Computed values

We ran DFT-r2SCAN on a metal with a share of the trapped electrons at an O vacancy holding one H (charge -1; with two electrons trapped on metals) in Ga2O3 (amorphous) (remark: such values missed their lab check; a learned potential made the glass; some sites aren't minima in HSE06; some sites include a lasting rearrangement of the glass) and found that its average absolute value of e²qQ/h (C_Q) for ⁷¹Ga at 52 such sites occupied by gallium is 25.5 MHz, its smallest magnitude of the ⁷¹Ga quadrupole coupling constant C_Q over 52 sites where the metal is Ga is 11.5 MHz, its maximum absolute ⁷¹Ga quadrupolar coupling constant C_Q among 52 sites where that atom is Ga is 40.6 MHz, its 1σ spread of the ⁷¹Ga NQCC (C_Q, absolute value) across 52 Ga-occupied sites is 6.3 MHz, its site-averaged size of the nuclear quadrupole coupling constant C_Q of ⁷¹Ga over 3 sites with 2 O and 1 H neighbors is 24.5 MHz and its ⁷¹Ga mean absolute C_Q over 37 sites bonded to 3 O is 25.8 MHz.
We ran HSE06 on r²SCAN geometries on a metal with a share of the trapped electrons at an O vacancy holding one H (charge -1; with two electrons trapped on metals) in amorphous In-Ga-Zn oxide (In:Ga:Zn = 5:1:3) (remark: such values missed their lab check; a learned potential made the glass; most sites may ionize in a larger cell; most sites are probably less stable than at charge +1) and found that its average absolute value of e²qQ/h (C_Q) for ⁷¹Ga at 4 such sites occupied by gallium is 16.8 MHz, its smallest magnitude of the ⁷¹Ga quadrupole coupling constant C_Q over 4 sites where the metal is Ga is 15.1 MHz, its maximum absolute ⁷¹Ga quadrupolar coupling constant C_Q among 4 sites where that atom is Ga is 20.6 MHz and its 1σ spread of the ⁷¹Ga NQCC (C_Q, absolute value) across 4 Ga-occupied sites is 2.6 MHz.
We ran DFT-r2SCAN on the nearest metal to an H on metal at interstitial H (charge -1) in non-crystalline Ga-Zn oxide of metal composition Ga:Zn = 5:1 (remark: such values missed their lab check; a learned potential made the glass; some sites include a lasting rearrangement of the glass; most sites probably have a lower form) and found that its maximum absolute ⁷¹Ga quadrupolar coupling constant C_Q among 26 sites where that atom is Ga is 35.5 MHz, its 1σ spread of the ⁷¹Ga NQCC (C_Q, absolute value) across 26 Ga-occupied sites is 7.4 MHz, its site-averaged size of the nuclear quadrupole coupling constant C_Q of ⁷¹Ga over 11 sites with 3 O and 1 H neighbors is 21.6 MHz and its site-averaged size of the nuclear quadrupole coupling constant C_Q of ⁷¹Ga over 13 sites with 4 O and 1 H neighbors is 22.7 MHz.